Computed values

Crystal & Symmetry & Theory & Result \\
\hline
As1 Co1 Ta2 & P21/m, #11 & r2SCAN meta-GGA & quadrupole coupling size (As) 6.03 MHz; highest NQR line (As) 3.43 MHz \\
MgTiIr2 & Fm-3m & r2SCAN meta-GGA & bulk over shear modulus 1.70; longitudinal sound speed 5.43 km/s; transverse sound speed 3.11 km/s; mean sound speed 3.46 km/s; Debye temperature 422 K; minimum lattice thermal conductivity 1.1 W/(m K) \\
As1 Bi1 Cu1 Sr1 & P4/nmm, #129 & r²SCAN+rVV10 & formation energy -0.62 eV per atom \\
ordered Sr0.5Ca0.5Se & R-3m, #166 & r²SCAN+rVV10 & bulk modulus 50 GPa \\
Ba16Pt3Ag5 & Cm & r2SCAN meta-GGA & volume 49.5 Å³ per atom \\
Sc4AgZn3 & P4/mmm & r2SCAN meta-GGA & elastic constant (C11) 116 GPa; elastic constant (C12) 68.9 GPa; elastic constant (C13) 66.7 GPa; elastic constant (C33) 118 GPa; elastic constant (C44) 67.2 GPa; elastic constant (C66) 67.6 GPa \\
Rh1 Sb1 Tb1 & Pnma, #62 & r2SCAN meta-GGA & electrons per atom (filled shells, Tb 5d) 2.2; band centre from the Fermi level (filled shells, Tb 5d) -2.55 eV; electrons per atom (filled shells, Rh 4d) 8.5; band centre from the Fermi level (filled shells, Rh 4d) -2.39 eV; electrons per atom (filled shells, Sb 5s) 1.4; band centre from the Fermi level (filled shells, Sb 5s) -10.20 eV \\
GdIr3B2 & P6/mmm & r2SCAN meta-GGA & colour CIELAB (L*) 74; colour CIELAB (a*) 1; colour CIELAB (b*) 2; colour CIELAB (C*) 3 \\